Simulation summary

ilmenite-type CaPbO3 in R-3 / r2SCAN+rVV10 / magnetic moment 0.00 Bohr magnetons per atom
triclinic Si3S7 in P1, No. 1 / r2SCAN+rVV10 / magnetic moment 0.00 Bohr magnetons per atom
triclinic Mg2InO4 in P1, No. 1 / DFT-r2SCAN / magnetic moment 0.01 Bohr magnetons per atom
hexagonal Zr9C in P6_322, No. 182 / DFT-r2SCAN / magnetic moment 0.00 Bohr magnetons per atom
PdSe in R-3m / r2SCAN+rVV10 / magnetic moment 0.00 Bohr magnetons per atom
triclinic ZnSnWSe5 in P-1, No. 2 / r2SCAN+rVV10 / magnetic moment 0.00 Bohr magnetons per atom
cubic HfWRu in F-43m, No. 216 / DFT-r2SCAN / magnetic moment 0.00 Bohr magnetons per atom
trigonal YCo2ScO6 in P31m, No. 157 / DFT-r2SCAN / magnetic moment 0.07 Bohr magnetons per atom
monoclinic Au2SbSe3 in C2/m, No. 12 / r2SCAN+rVV10 / magnetic moment 0.00 Bohr magnetons per atom
orthorhombic CaCuVOF6 in Ima2, No. 46 / DFT-r2SCAN / magnetic moment 0.00 Bohr magnetons per atom
GeMoO4 in P21 / DFT-r2SCAN / magnetic moment 0.00 Bohr magnetons per atom
monoclinic Y6O8(O2) in P2_1/m, No. 11 / DFT-r2SCAN / magnetic moment 0.00 Bohr magnetons per atom
orthorhombic FeS in Cmc2_1, No. 36 / r2SCAN+rVV10 / magnetic moment 0.00 Bohr magnetons per atom
tetragonal NiPd2Cd in P4/mmm, No. 123 / DFT-PBEsol / magnetic moment 0.21 Bohr magnetons per atom
ZnGa2O2 in P21/m / DFT-r2SCAN / magnetic moment 0.00 Bohr magnetons per atom
tetragonal LaCuTc2O6 in P4_2/nmc, No. 137 / r2SCAN+U / magnetic moment 0.00 Bohr magnetons per atom